Calculated properties

Formula  Functional  Remark  E<sub>segr</sub> vs the solute in its ground-state site in bulk Mo (<0 = bound) [eV]
diffusion of tantalum along the Σ3 (111)[1-10] symmetrical tilt grain boundary in body-centered cubic molybdenum  GGA-PBEsol  the same calculation in r2SCAN missed its lab check  0.04